Computed values

- Ti2RhPtCu2Al2 in P-4m2: r2SCAN meta-GGA average QTAIM charge of Ti 1.47 e, average QTAIM charge of Rh -2.33 e, average QTAIM charge of Pt -2.63 e, average QTAIM charge of Cu -0.65 e, average QTAIM charge of Al 1.66 e
- Bi2Ni4ZrHf2Sb2 in I-42m: r2SCAN meta-GGA average QTAIM charge of Hf 1.60 e, average QTAIM charge of Zr 1.53 e, average QTAIM charge of Ni -0.76 e, average QTAIM charge of Bi -0.46 e, average QTAIM charge of Sb -0.38 e
- Au6Zn8In in R-3: r2SCAN meta-GGA average QTAIM charge of Au -0.84 e, average QTAIM charge of Zn 0.54 e, average QTAIM charge of In 0.72 e
- GaSbO3 in R-3: r²SCAN+rVV10 average QTAIM charge of Ga 2.04 e, average QTAIM charge of Sb 1.90 e, average QTAIM charge of O -1.31 e